Q: What does MACE-MPA-0 (machine-learned potential) give for Na₄Li₄HfSnO₈ in P-1?
A: The volume is 12.5 Å³ per atom.

Task: estimate the r2SCAN result for Co₃LiGa₂ in P4/mmm (remark: doubtful).
Answer: density of states within about 0.4 eV of the Fermi level 0.569 states/eV per atom, spin polarisation near the Fermi level -41.93 %, shear modulus (Hill average) 42.25 GPa, Young's modulus (Hill average) 114.5 GPa, elastic constant C11 139.4 GPa and elastic constant C12 133.6 GPa

Experimentally, bulk Hf2Ni (C16, I4/mcm) has a band gap of 0 eV (a metal, no gap).
Task: estimate the HSE06 result for the (101) surface of Hf2Ni in I4/mcm (10.0 Å film).
Answer: theoretical band gap 0.00 eV

Task: estimate the HSE06 result for Y₃ScO₆ in R-3.
Answer: lattice constant a 9.419 Å and lattice constant c 10.95 Å

Task: estimate the BEEF-vdW result for the (010) Ta₂SnO₆ surface in C2/m (7.7 Å slab).
Answer: electron affinity 3.28 eV

Q: What does HSE06 give for Sn substituting for C in Si2CN4 in Aea2 (1 in 4)?
A: The theoretical widest gap near the Fermi level is 3.283 eV and the theoretical gap between filled and empty levels is 3.283 eV.

Task: estimate the TASK result for a (110)-cut slab of Ba₂AuP (approximately 8 Å thick, indexed in the ordered unit cell, with Sb on the outermost P sites).
Answer: ionization potential 2.75 eV

Q: What does LDA give for S substituting for O (site 1 of 3) in Sr2CaWO6 in P21/c (1 in 24) (remark: doubtful: it includes the strain energy of another functional's geometry)?
A: The substitution energy is 4.11 eV.

Q: What does PBEsol give for Ti₃Fe₂Ga in P4/mmm?
A: The density of states within about 0.2 eV of the Fermi level is 0.702 states/eV per atom.

Task: estimate the r2SCAN result for a strontium-for-lanthanum substitution in LaNiO₃ in R-3c (on 1 of 8 sublattice sites).
Answer: lattice constant a 5.443 Å, lattice constant c 13.08 Å, mean distance from the doped site to its 9 nearest neighbours 2.675 Å and change in volume per atom -0.697 %

Task: estimate the r2SCAN result for the (11-20) KBiSTe surface in R3m (4.3 Å slab).
Answer: surface energy 0.21 J/m²

Q: What does r2SCAN give for Sc₄FeTe in C2/c?
A: The density of states within about 0.4 eV of the Fermi level is 0.770 states/eV per atom.

Task: estimate the r2SCAN result for a neutral lithium interstitial in Cu₂MnGeSe₄ in I-42m (periodic cell with 32 atoms).
Answer: density of states within about 0.4 eV of the Fermi level 0.141 states/eV per atom, spin polarisation near the Fermi level -58.94 %, net spin moment of the cell 19.07 μB and largest spin moment on one atom 4.356 μB

Task: estimate the PBEsol result for the (010) surface of Y6PtZn5 in Cmmm (7.4 Å film).
Answer: density of states within about 0.2 eV of the Fermi level 0.948 states/eV per atom

Task: estimate the HSE06 result for the (010) ZrNbNiP surface in P2₁/m (5.3 Å slab).
Answer: work function 3.54 eV

Task: estimate the r2SCAN result for ScPSe in P4/nmm (remark: doubtful: it relaxed to a cell whose proportions differ from the given one's by over 8%).
Answer: theoretical gap between filled and empty levels 0.000 eV

Q: What does optB88-vdW give for a (100)-cut slab of SrSiAs₂O₈ (approximately 12 Å thick, indexed in the ordered unit cell, with S on the outermost O sites)?
A: The density of states within about 0.2 eV of the Fermi level is 0.367 states/eV per atom.

Q: What does HISS give for the (110) NbV₅W₄ surface in P4/mmm (8.6 Å slab) (remark: doubtful: it includes the strain energy of another functional's geometry)?
A: The surface energy is 3.18 J/m².

Q: What does r2SCAN+D3(BJ) give for a neutral selenium vacancy defect in ordered Sn₀.₅Ge₀.₅Se₂ in P-42c (24-atom simulation cell, with respect to the elemental phases) (remark: doubtful: it includes the strain energy of another functional's geometry)?
A: The defect formation energy is 1.67 eV.

Q: What does mBEEF give for Hf₄W₂Al₅Sn in C2 (dopant pair: middle)?
A: The density of states within about 0.4 eV of the Fermi level is 0.582 states/eV per atom.

Task: estimate the PBEsol result for a bismuth-for-tellurium substitution in Cu₂CdGeSe₃Te in Cm (on 1 of 4 sublattice sites) (remark: doubtful).
Answer: net spin moment of the cell 0.220 μB and largest spin moment on one atom 0.032 μB

Q: What does HSE06 give for K₄Pt₂TeSe₃ in Cm?
A: The volume is 28.9 Å³ per atom.

Task: estimate the OFR2 result for Rh₄Cu in I4/m (remark: doubtful: it includes the strain energy of another functional's geometry).
Answer: energy of formation 0.04 eV per atom

Q: What does HSE06 give for the (010) La₂PtPd₂ surface in Immm (13.3 Å slab)?
A: The density of states within about 0.2 eV of the Fermi level is 0.590 states/eV per atom.

Task: estimate the HSE06 result for the (001) NaIn₂I₃ surface in Immm (7.2 Å slab).
Answer: ionization potential 5.45 eV

Q: What does PBEsol+DMFT give for a ruthenium substitutional in aluminium in I4/mmm (with 3.12% ruthenium)?
A: The largest lasting moment of a d shell in the paramagnet is 0.059 μB and the largest instantaneous moment of a d shell is 1.426 μB.

Q: What does r2SCAN+SOC give for MgIrAgIn in F-43m?
A: The density of states within about 0.2 eV of the Fermi level is 0.382 states/eV per atom and the mean Fermi velocity is 7.874 10⁵ m/s.

Task: estimate the optB88-vdW result for the (110) AuAgSb surface in F-43m (13.6 Å slab).
Answer: work function 4.89 eV

Task: estimate the r2SCAN result for W₄AlSe₈ in F-43m.
Answer: density of states within about 0.4 eV of the Fermi level 0.564 states/eV per atom

Task: estimate the HSE06 result for CdZnSiGeAs₄ in I-4.
Answer: theoretical band gap 1.32 eV

Task: estimate the HSE03+SOC result for the (10-10) surface of BaAg2Al in P63/mmc (11.9 Å film) (remark: doubtful: it includes the strain energy of another functional's geometry).
Answer: surface energy 0.81 J/m²

Q: What does PBEsol give for the (110) BeCdSe₂ surface in I-42d (6.0 Å slab)?
A: The ionization potential is 6.00 eV.